Calculated properties

Formula	Case	Theory	Remark	Vacancy-mediated migration barrier into an adjacent Zr vacancy [eV]
B atom occupying an Zr site in amorphous ZrB2	mean over sites	RPBE on r2SCAN geometries	not checked against measurements; a learned potential made the glass; some hops don't start from their lowest state; sites were chosen for an easy hop of the host's atom	0.72